First-principles data

the gas-phase reaction AlEt3(OMe2) → AlEt3 + Me2O by a collision-limit estimate on ωB97M-V//PBE0-D3(BJ) (remark: not checked against measurements) → maximum possible log10 k∞ at 200 °C, k∞ in s⁻¹ 8.7, maximum possible log10 k∞ at 300 °C, k∞ in s⁻¹ 10.3, maximum possible log10 k∞ at 400 °C, k∞ in s⁻¹ 11.4
Ni_Al antisite 2.1 Å below the Al/Ni-terminated NiAl(110) surface by rev-vdW-DF2 → height h of Ni above the top atoms of the bare surface -2.19 Å, Ni displacement from the ideal lattice site 0.06 Å, distance from the Ni atom to its nearest Ni neighbor 2.43 Å, r(Ni–nearest Al) 2.77 Å, q_Bader(Ni) -0.19 e, largest shift in a host atom's position 0.09 Å
the reactant complex of the gas-phase protolysis MnCp2 + N2H4 → Mn(NH2NH)Cp + CpH, sextet by r²SCAN-D4//ωB97X-D3(BJ) (remark: not checked against measurements; a ground state's spin is unsure) → ΔH_298 with respect to the isolated reactants -49.1 kJ/mol
amorphous TiO₂ film surface with an areal OH density of 4.1/nm², tricarbonyl(trimethylenemethane)ruthenium adsorbed on a full inhibitor layer of butanethiol (bound by BuSH + OH* → C4H9S* + H2O; 2.7 per nm²), 1.46 nm² cell by HSE06-D3(BJ)//r²SCAN+rVV10 (remark: not checked against measurements; one patch of a glass that a learned potential made) → molecular ΔE_ads (negative for binding) -0.83 eV
Si(111) with a full monolayer of Cl in on-top sites, band of the Si-Cl stretch of Cl bonded to Si (mixed with the motion of the slab's own bonds; one mode per cell), 1.2 nm² cell by rev-vdW-DF2 → harm. freq. 561 cm^-1
the reaction CF2C(O)CHC(CF)O* → CC(O)CHC(CF2)O* + F* on Cu(111) by harmonic transition-state theory on rev-vdW-DF2 (remark: this method missed its lab check on barriers) → log10 of the forward rate constant in s⁻¹ at 200 °C 7.1, log10 of the forward rate constant in s⁻¹ at 300 °C 8.3, log10 of the forward rate constant in s⁻¹ at 400 °C 9.1, 300 °C reverse rate constant per site at unit coverages, log10(k/s⁻¹) 5.3
SiHF* → SiF* + H* on the Si-terminated tetragonal MoSi₂(112) surface by optB88-vdW//rev-vdW-DF2 (remark: the same calculation in rev-vdW-DF2 missed its lab check; the surface itself rearranges) → ETS − EIS, with the adsorbed reactant as initial state 0.72 eV
the reaction Ni(dmap)2(g) → Ni(s) + 2 CH3N(CH3)CH2C(CH3)O(g) + H2(g), dmap: 1-dimethylamino-2-propoxide by r²SCAN+rVV10//rev-vdW-DF2 (remark: this method missed its lab check, putting depositions too far uphill) → reaction energy without zero-point or thermal corrections 1.39 eV, thermodynamic driving force as ΔG of reaction at 200 °C, each gas at 1 bar -0.84 eV, thermodynamic driving force as ΔG of reaction at 300 °C, each gas at 1 bar -1.24 eV, thermodynamic driving force as ΔG of reaction at 400 °C, each gas at 1 bar -1.64 eV
aqueous cleavage of the Si-Si bond of SiH3-SiH3 (a cluster model of silicon) by HO2⁻ (keeping its O-O bond), 3 further explicit waters, etchant at 1 mol/L, associative path by ωB97M-V/SMD//B3LYP-D4 (remark: this method missed its lab check) → gas-phase electronic contribution to the activation free energy at 25 °C -44.3 kJ/mol, implicit-solvent correction to the activation free energy at 25 °C 67.7 kJ/mol, ZPE part of the Gibbs barrier (25 °C) -9.2 kJ/mol, thermal enthalpy contribution to the Gibbs free energy of activation at 25 °C 1.0 kJ/mol, -TΔS term in the Gibbs free energy barrier at 25 °C 43.9 kJ/mol
Rh [Fm3̄m, #225], He interstitial at the 60° 1/2⟨110⟩ dislocation, Burgers vector 1/2⟨110⟩, line along ⟨110⟩, glide plane (111), one defect per 8.0 Å of line by GGA-PBEsol → shortest bond length of He at the dislocation core 1.78 Å, q_Löwdin(He) at the dislocation core 0.15 e, distance of the lowest-energy site from the dislocation core centre 4.2 Å, excess Voronoi volume of its most stable site in the clean dislocation core 3.5 %
adsorbed SiF₃CH₃ on the Si-terminated (011) facet of PtSi (axes chosen so that b < a < c) by r²SCAN+rVV10//rev-vdW-DF2 (remark: the same calculation in rev-vdW-DF2 missed its lab check on binding energies) → harmonic ΔG_ads at 200 °C, 10 Pa 0.79 eV, harmonic ΔG_ads at 300 °C, 10 Pa 1.01 eV, harmonic ΔG_ads at 400 °C, 10 Pa 1.23 eV
Ru [P6₃/mmc, #194], [12̄10]-oriented step edge, as found on vicinal surfaces inclined toward (101̄0), on the (101̄1) face, unreconstructed, terrace ending in a close pair of planes, one layer high, from the vicinal (30-32) surface with terraces 13.4 Å wide, lowest-energy edge termination in PBEsol, whose least coordinated atom is Ru with 8 neighbours by GGA-PBEsol (remark: the same calculation in r2SCAN+rVV10 missed its lab check; depends on the convention for the terraces' area, here their perpendicular projection) → step formation energy E_step per unit cell along the step 300 meV, step energy per unit length 111.5 meV/Å
a-InGaZnO₄ at a low density of 5.24 g/cm³, In atom (bonded to 4 O and 1 H; to 6 O without the defect; 1.93 Å from the defect) at an O vacancy holding two H (charge 0; as two H on metals; the missing O was bonded to 2 In and 2 Zn; nearest metals Zn at 2.1 Å, In at 2.2 Å, Zn at 2.6 Å, In at 3.2 Å and Ga at 3.4 Å) by LAK on r²SCAN geometries (remark: such values missed their lab check, which had only other elements; a learned potential made the glass; includes a lasting rearrangement of the glass; the sign means little, as η is near 1) → QCC C_Q for In-115 -193 MHz
SiH3OC(CH3)(CHC(CH3)(O)) adsorbed on Si-terminated IrSi(011) (axes b < a < c) by detailed balance with unit sticking on r²SCAN+rVV10//rev-vdW-DF2 (remark: the same calculation in rev-vdW-DF2 missed its lab check on binding energies; a lower, chelated state may have been missed) → log₁₀ of the desorption rate coefficient in s⁻¹ at 200 °C -3.9, log₁₀ of the desorption rate coefficient in s⁻¹ at 300 °C 0.2, log₁₀ of the desorption rate coefficient in s⁻¹ at 400 °C 3.0
CF₂ adsorbate on a hydroxylated monoclinic HfO₂(1̄11) surface with terminal and bridging OH coverages of 2.3 and 2.3 per nm², respectively, coverage 0.76 per nm², intact by HSE06-D3//r²SCAN+rVV10 (remark: not checked against measurements; at best metastable, as a reacted form is lower in r2SCAN+rVV10; a bond of the surface opens) → ΔE_ads (negative means binding) -1.63 eV
isolated system of one neutral lithium atom and one neutral boron atom, lowest electronic state found, relative to the separate atoms by scalar-relativistic ωB97M-V (remark: not checked against measurements) → E_int at R = 1.2 Å 3.569 eV, E_int at R = 1.3 Å 2.091 eV, E_int at R = 1.4 Å 1.009 eV, E_int at R = 1.5 Å 0.247 eV, E_int at R = 1.6 Å -0.266 eV, E_int at R = 1.8 Å -0.894 eV